Calculated properties

Q: What does LDA (VWN) give for Ba1 Mg3 O4 [Pm3̄m] (remark: doubtful: it includes the strain energy of another functional's geometry)?
A: The E_mix (ref. MgO and BaO, both Fm3̄m) is 669.0 meV per atom.

Q: What does r²SCAN give for Ba3 Mg1 O4 [Pm3̄m] (remark: doubtful: the cell and its end members may not have kept one structure)?
A: The E_mix (ref. MgO and BaO, both Fm3̄m) is 406.0 meV per atom.

Task: estimate the RPA@r²SCAN result for Ba1 Mg1 O2 [P4/mmm] (remark: doubtful: the cell and its end members may not have kept one structure).
Answer: E_mix (ref. MgO and BaO, both Fm3̄m) 674.4 meV per atom